Simulation summary

indium gallium arsenide (InGa$_2$As$_3$) (space group P3m1), (11$\bar{2}$0) face, film thickness 4.2 Å; PBE; calculated minimum direct energy gap: 1.729 eV
MgBrI (space group P3m1), two-dimensional crystal, 2L; PBE+D3(BJ); calculated minimum direct energy gap: 3.411 eV
titanium monosulfide, slab cut parallel to the (11$\bar{2}$0) plane, thickness ~11 Å, Se replacing the outermost S atoms; PBEsol; near-Fermi-level density of states (DOS, window half-width ≈ 0.2 eV): 0.575 states/eV per atom; spin polarisation in the vicinity of the Fermi level: 14.22 %; largest single-site spin moment (m$_{max}$): 0.870 μ_B
ruthenium(111) surface (space group Fm$\bar{3}$m), film thickness 13.0 Å; PBEsol; near-Fermi-level density of states (DOS, window half-width ≈ 0.2 eV): 1.260 states/eV per atom
HfZrC2 (space group P-6m2), (11-20) surface, 6.7 Å film; PW91; workfunction: 3.05 eV
SnGeSi$_2$O$_8$ (space group C2); PBE; m$_e$*: 0.63 m_0
Si5C3 (space group P-43m); PET-OMat-S (machine-learned potential); speed of sound (shear waves, polycrystal): 6.532 km/s; elastic Debye temperature θ$_D$: 919.2 K
InGaAl2N4 (100) surface (space group I-4), 11.3 Å film; PET-OMAD-S (machine-learned potential); E$_{surf}$: 2.50 J/m^2
palladium thiophosphate (space group P$\bar{3}$m1), two-dimensional crystal, 1L nanosheet; PBE+D3(BJ); average nearest-neighbor distance: 2.110 Å; out-of-plane distance between the outermost atoms: 8.739 Å; cell parameter a: 6.776 Å
SrCaHfSnO$_6$ (space group I$\bar{4}$); PBE0; calculated band-gap energy: 6.64 eV
NaSc2AgO4 (space group #12), (010) surface, 8.0 Å film; LDA; E$_{vac}$ − E$_{VBM}$: 5.15 eV
chalcopyrite CdGeP2 (space group I-42d), (110) surface, 6.1 Å film; revPBE; E$_{vac}$ − E$_{VBM}$: 5.19 eV
NbWCSi (space group Pmm2); PBEsol; cell parameter a: 2.844 Å; b-axis lattice constant: 2.864 Å; c-axis lattice parameter: 6.578 Å
Na2ThF6 (space group #189), (10-10) surface, 5.2 Å film; r2SCAN; electron affinity χ: 0.96 eV
Mg2Sn (space group P-62m), (10-10) surface, 14.6 Å film; AM05 (remark: doubtful: it includes the strain energy of another functional's geometry); E$_{surf}$: 0.68 J/m^2
low cristobalite (silica), neutral oxygen self-interstitial (O$_{\mathrm{i}}$), Si-rich case, periodic cell with 24 atoms; PBE (remark: doubtful: it includes the strain energy of another functional's geometry); formation energy: 6.18 eV
CuPt-ordered InGaP$_2$(11$\bar{2}$0) surface, film thickness 4.1 Å; HSE06@PBE; E$_{vac}$ − E$_{VBM}$: 5.96 eV
bismuth antimonide (Bi$_3$Sb) (space group Cm); PET-OMAD-S (machine-learned potential); G$_{Hill}$: 17.47 GPa; Hill-averaged Young's modulus: 45.22 GPa
ferroelectric lithium niobate(11$\bar{2}$0) surface (space group R3c), film thickness 10.1 Å; LDA; E$_{vac}$ − E$_{VBM}$: 7.29 eV
Nb$_5$SbO$_6$ (space group I4/mmm); PBE; cell volume per atom: 13.6 Å^3/atom
magnesium zinc oxide (Mg$_2$ZnO$_3$) (space group Cc), neutral oxygen monovacancy (VO) (site 3 of 3), cell size N$_{atoms}$ = 36; PBEsol; average outward displacement of the defect's nearest neighbors: -0.102 Å; max. displacement of host atoms: 0.232 Å
AuGaSTe(11$\bar{2}$0) surface (space group R3m), film thickness 8.5 Å; WC; E$_{vac}$ − E$_{VBM}$: 5.32 eV
hafnium titanate(100) surface (space group I$\bar{4}$m2), film thickness 3.9 Å; HSE03; electron affinity χ: 3.03 eV
Pb$_5$S$_4$Te(11$\bar{2}$0) surface (space group R$\bar{3}$m), film thickness 8.6 Å; PBE; E$_{surf}$: 0.22 J/m^2